Computed values

Q: What does rev-vdW-DF2 give for an atomically thin sheet of WO2Cl2 (tungstyl chloride) (Pmc2_1, No. 26) (number of layers: 2)?
A: The mean distance to the closest neighbouring atom is 1.997 angstrom, the geometric thickness (center to center of the outermost atoms) is 12.62 angstrom and the mean spacing of neighbouring layers is 8.056 angstrom.

Q: What does GGA-PBE give for the (010) facet of ordered In0.5Ga0.5N (Cm, No. 8) (film 5.1 angstroms in thickness)?
A: The mean distance to the closest neighbouring atom is 1.968 angstrom, the distance between the top and bottom atomic planes of the slab is 3.661 angstrom and the minimum interatomic distance is 1.874 angstrom.

Q: What does PBE+D3(BJ) give for an atomically thin sheet of NbSSe (P6_3mc, No. 186) (number of layers: 4)?
A: The mean distance to the closest neighbouring atom is 2.507 angstrom, the geometric thickness (center to center of the outermost atoms) is 21.74 angstrom and the mean spacing of neighbouring layers is 6.163 angstrom.

Q: What does r2SCAN+D3(BJ) give for an atomically thin sheet of 3R-tungsten(IV) sulfide (number of layers: 3)?
A: The mean distance to the closest neighbouring atom is 2.405 angstrom, the geometric thickness (center to center of the outermost atoms) is 15.54 angstrom and the mean spacing of neighbouring layers is 6.208 angstrom.

Q: What does GGA-PBEsol give for the (11-20) facet of NiCu (P-6m2, No. 187) (film 6.2 angstroms in thickness)?
A: The mean distance to the closest neighbouring atom is 2.384 angstrom, the distance between the top and bottom atomic planes of the slab is 4.899 angstrom and the minimum interatomic distance is 2.327 angstrom.

Q: What does r²SCAN give for the (311) facet of PdAl2 (Fm-3m, No. 225) (film 3.6 angstroms in thickness)?
A: The mean distance to the closest neighbouring atom is 2.428 angstrom, the distance between the top and bottom atomic planes of the slab is 2.331 angstrom and the minimum interatomic distance is 2.392 angstrom.

Q: What does GGA-PBEsol give for the (11-20) facet of Au2Ag (P-3m1, No. 164) (film 4.3 angstroms in thickness)?
A: The mean distance to the closest neighbouring atom is 2.794 angstrom, the distance between the top and bottom atomic planes of the slab is 2.799 angstrom and the minimum interatomic distance is 2.765 angstrom.

Task: estimate the PBE+D3(BJ) result for an atomically thin sheet of ordered Zr0.5Ti0.5Se2 (P2/m, No. 10) (1L nanosheet).
Answer: mean distance to the closest neighbouring atom 2.591 angstrom, geometric thickness (center to center of the outermost atoms) 3.213 angstrom, length of lattice vector a 3.623 angstrom and b 6.274 angstrom

Task: estimate the GGA-PBEsol result for the (010) facet of PtPdGeSi (P2_1/m, No. 11) (film 5.4 angstroms in thickness).
Answer: mean distance to the closest neighbouring atom 2.393 angstrom, distance between the top and bottom atomic planes of the slab 3.620 angstrom and minimum interatomic distance 2.346 angstrom

Task: estimate the GGA-PBE result for the (100) surface of rutile SnO2 (P42/mnm) (14.5 Å film).
Answer: mean distance to the closest neighbouring atom 2.067 angstrom, distance between the top and bottom atomic planes of the slab 14.23 angstrom and minimum interatomic distance 2.026 angstrom

Task: estimate the GGA-PBE result for the (11-20) facet of LiCuSn2 (P-3m1, No. 164) (film 4.2 angstroms in thickness).
Answer: mean distance to the closest neighbouring atom 2.581 angstrom, distance between the top and bottom atomic planes of the slab 2.616 angstrom and minimum interatomic distance 2.523 angstrom

Q: What does rev-vdW-DF2 give for an atomically thin sheet of α-stannous selenide (number of layers: 4)?
A: The mean distance to the closest neighbouring atom is 2.763 angstrom, the geometric thickness (center to center of the outermost atoms) is 20.42 angstrom and the mean spacing of neighbouring layers is 5.829 angstrom.

Task: estimate the r²SCAN result for the (100) facet of Mg2Cd2HgTeSe4 (C2, No. 5) (film 14.5 angstroms in thickness).
Answer: mean distance to the closest neighbouring atom 2.548 angstrom and distance between the top and bottom atomic planes of the slab 14.32 angstrom

Q: What does GGA-PBEsol give for the (11-20) surface of Si5CGe4 (R3m) (7.5 Å film)?
A: The mean distance to the closest neighbouring atom is 2.226 angstrom, the distance between the top and bottom atomic planes of the slab is 6.997 angstrom and the minimum interatomic distance is 1.803 angstrom.

Q: What does PBE+D3(BJ) give for a sheet of Ti2S3Se (Cm) (1 layer)?
A: The mean distance to the closest neighbouring atom is 2.426 angstrom, the geometric thickness (center to center of the outermost atoms) is 3.167 angstrom, the length of lattice vector a is 3.339 angstrom and the b is 5.783 angstrom.

Task: estimate the GGA-PBE result for the (110) facet of NaCl (common salt) (film 12.1 angstroms in thickness).
Answer: mean distance to the closest neighbouring atom 2.765 angstrom, distance between the top and bottom atomic planes of the slab 10.10 angstrom and minimum interatomic distance 2.712 angstrom

Task: estimate the GGA-PBE result for the (100) facet of AgCuIn4 (I422, No. 97) (film 10.3 angstroms in thickness).
Answer: mean distance to the closest neighbouring atom 2.778 angstrom, distance between the top and bottom atomic planes of the slab 8.811 angstrom and minimum interatomic distance 2.736 angstrom

Task: estimate the PBE+D3(BJ) result for an atomically thin sheet of As2Se3 (diarsenic triselenide) (P2_1/c, No. 14) (1L nanosheet).
Answer: mean distance to the closest neighbouring atom 2.416 angstrom, geometric thickness (center to center of the outermost atoms) 2.973 angstrom, length of lattice vector a 4.188 angstrom and b 12.07 angstrom

Q: What does r²SCAN give for the (11-20) facet of HfZrTiN3 (P3m1, No. 156) (film 9.4 angstroms in thickness)?
A: The mean distance to the closest neighbouring atom is 2.119 angstrom, the distance between the top and bottom atomic planes of the slab is 7.850 angstrom and the minimum interatomic distance is 1.985 angstrom.

Q: What does GGA-PBEsol give for the (010) facet of ordered GaAs0.75Sb0.25 (Cm, No. 8) (film 6.1 angstroms in thickness)?
A: The mean distance to the closest neighbouring atom is 2.472 angstrom, the distance between the top and bottom atomic planes of the slab is 4.829 angstrom and the minimum interatomic distance is 2.421 angstrom.

Q: What does GGA-PBE give for the (001) surface of CoFe (Imma) (8.1 Å film)?
A: The mean distance to the closest neighbouring atom is 2.417 angstrom, the distance between the top and bottom atomic planes of the slab is 6.103 angstrom and the minimum interatomic distance is 2.375 angstrom.

Task: estimate the GGA-PBEsol result for the (001) facet of trirutile-type magnesium ditantalate (film 18.4 angstroms in thickness).
Answer: mean distance to the closest neighbouring atom 1.940 angstrom, distance between the top and bottom atomic planes of the slab 17.66 angstrom and minimum interatomic distance 1.852 angstrom

Task: estimate the GGA-PBEsol result for the (110) facet of ordered Ge0.5Si0.5O2 (I4_1md, No. 109) (film 4.3 angstroms in thickness).
Answer: mean distance to the closest neighbouring atom 1.744 angstrom, distance between the top and bottom atomic planes of the slab 4.021 angstrom and minimum interatomic distance 1.708 angstrom

Task: estimate the GGA-PBE result for the (101) surface of PdPb2 (I4/mcm) (9.1 Å film).
Answer: mean distance to the closest neighbouring atom 2.880 angstrom, distance between the top and bottom atomic planes of the slab 7.322 angstrom and minimum interatomic distance 2.794 angstrom